CsCl-type MgPd (space group Pm-3m) was studied in DFT (r2SCAN), where its absorption of a small sphere in water (400 to 700 nm) equals 33 μm²/μm³ and its absorption of a small sphere in water (700 to 1350 nm) equals 3.0 μm²/μm³.
Within DFT (r2SCAN), Sc6RuAs2 (space group P-62m) is found to have an absorption of a small sphere in water (400 to 700 nm) of 15 μm²/μm³ and an absorption of a small sphere in water (700 to 1350 nm) of 6.2 μm²/μm³.
Ca4PdIn (space group C2/c) was studied in DFT (r2SCAN), where its absorption of a small sphere in water (400 to 700 nm) equals 44 μm²/μm³ and its absorption of a small sphere in water (700 to 1350 nm) equals 6.0 μm²/μm³.
ZrNbNi6 (space group P-6m2) was studied in DFT (r2SCAN), where its absorption of a small sphere in water (400 to 700 nm) equals 9.1 μm²/μm³ and its absorption of a small sphere in water (700 to 1350 nm) equals 2.3 μm²/μm³.
intermetallic MgAg₄Ga₂ (space group Fddd) was studied in DFT (r2SCAN), where its absorption of a small sphere in water (400 to 700 nm) equals 11 μm²/μm³ and its absorption of a small sphere in water (700 to 1350 nm) equals 2.9 μm²/μm³.
intermetallic La₃Rh₄Sn₂ (space group C2/m) was studied in DFT (r2SCAN), where its absorption of a small sphere in water (400 to 700 nm) equals 15 μm²/μm³ and its absorption of a small sphere in water (700 to 1350 nm) equals 5.8 μm²/μm³.
Tb2Tl (space group Pmmn) was studied in DFT (r2SCAN), where its absorption of a small sphere in water (400 to 700 nm) equals 17 μm²/μm³ and its absorption of a small sphere in water (700 to 1350 nm) equals 4.9 μm²/μm³.
the vanadium platinum germanide VPt₅Ge (space group P4/mmm) was studied in DFT (r2SCAN), where its absorption of a small sphere in water (400 to 700 nm) equals 7.9 μm²/μm³ and its absorption of a small sphere in water (700 to 1350 nm) equals 3.1 μm²/μm³.
Within DFT (r2SCAN), intermetallic BaMg₂Ag₂Ga₂ (space group R-3m) is found to have an absorption of a small sphere in water (400 to 700 nm) of 21 μm²/μm³ and an absorption of a small sphere in water (700 to 1350 nm) of 6.0 μm²/μm³.
Within DFT (r2SCAN), Sr2Pt4In3Bi (space group P-4m2) is found to have an absorption of a small sphere in water (400 to 700 nm) of 29 μm²/μm³ and an absorption of a small sphere in water (700 to 1350 nm) of 3.8 μm²/μm³.
Within DFT (r2SCAN), BaPtIn4 (space group Cmcm) is found to have an absorption of a small sphere in water (400 to 700 nm) of 20 μm²/μm³ and an absorption of a small sphere in water (700 to 1350 nm) of 3.7 μm²/μm³.
intermetallic Pt₄AgAu₄ (space group I4/mmm) was studied in DFT (r2SCAN), where its absorption of a small sphere in water (400 to 700 nm) equals 18 μm²/μm³ and its absorption of a small sphere in water (700 to 1350 nm) equals 4.0 μm²/μm³.